ZnCr₂Te₄ (space group #227) | r²SCAN+rVV10 | D(E) averaged from about 0.4 eV below to about 0.4 eV above E_F 0.143 states/eV per atom | spin polarization near E_F 76.31 % | max. atomic spin moment m_s 3.258 μB
TaNb2MoC2 (space group P3m1), Sn substituting for Ta, 1 in 4 | r²SCAN+rVV10 | D(E) averaged from about 0.4 eV below to about 0.4 eV above E_F 0.348 states/eV per atom
Ge₅Se₆ (space group #12), S_Se (site 1 of 2), 16.7% S-doped | PBEsol | D(E) averaged from about 0.4 eV below to about 0.4 eV above E_F 0.397 states/eV per atom
Ti3Sn (space group Pm-3m), potassium replacing titanium, 1 of 24 replaced | PBEsol | D(E) averaged from about 0.4 eV below to about 0.4 eV above E_F 1.387 states/eV per atom
La3PbC (space group Pm-3m), neutral Pb vacancy, 40-atom cell | HSE03 | D(E) averaged from about 0.4 eV below to about 0.4 eV above E_F 0.578 states/eV per atom
Ru₅Ir (space group #189) | HSE06 | D(E) averaged from about 0.4 eV below to about 0.4 eV above E_F 0.655 states/eV per atom
AlB2-type WB₂ | r2SCAN | D(E) averaged from about 0.4 eV below to about 0.4 eV above E_F 0.437 states/eV per atom
Hf2Ta2WC5 (space group R-3m) | r2SCAN | D(E) averaged from about 0.4 eV below to about 0.4 eV above E_F 0.266 states/eV per atom